We ran DFT (r2SCAN) on BePr2CaO5 (space group Pna21) (remark: 4f moments left out) and found that its net magnetization is 0.00 μB per atom.
We ran r2SCAN+rVV10 on the Cd2Mg2Te3Se (30-1) surface (space group C2) and found that its surface energy per unit area is 0.45 J/m^2.
When Fe3ZnCa4Si8O24 (space group P2) is calculated with DFT (r2SCAN), the net magnetization is 0.00 μB per atom.
Measurements on Ga (C2/c) find a density of 6.22 g/cm³ (beta, metastable form, at its melting point). Measurements on Ga (Cmce) find a cohesive energy of 277 kJ/mol (heat of sublimation). We ran DFT (r2SCAN) on gallium (space group C2/c) and found that its D_calc is 6.38 g/cc, its E_hull (compound itself excluded from the hull) is 81 meV per atom, its atomisation energy per atom is 2.76 eV per atom and its Fermi-level density of states is 0.31 per eV per atom.
When Zn2BaO3 (space group Cmc21) is calculated with hybrid DFT (HSE06), the net magnetization is 0.00 μB per atom.
When Zn8Se7S (space group F-43m) is calculated with hybrid DFT (HSE06), the calculated band gap is 2.39 eV.
When NbCu2LaBa2O8 (space group I4/mcm) is calculated with r2SCAN+U, the volume is 13.6 Å^3/atom.
We ran DFT (r2SCAN) on GaAlSe3 (space group Cc) and found that its formation energy is -0.85 eV per atom.